Calculations on the reaction O-H* + Hf(OtBu)4 → O-Hf(OtBu)3* + tBuOH (Hf(OtBu)4 = tetrakis(tert-butoxo)hafnium) at a full inhibitor layer of bis(dimethylamino)dimethylsilane (bound by SiMe2(NMe2)2 + H* → SiC4H12N* + C2H7N; 2.1 per nm²) on amorphous SiO2 with 4.1 OH/nm² (1.45 nm² periodic slab model) with optB88-vdW//r2SCAN+rVV10 (remark: not checked against measurements; one patch of a glass that a learned potential made; the slab has a lower form) yield a transition-state energy (relative to the separated reactants) of 0.24 eV, a reaction energy (from the separated reactants to the adsorbed products) of -0.46 eV and a reaction energy (from the separated reactants to the separated products) of -0.19 eV.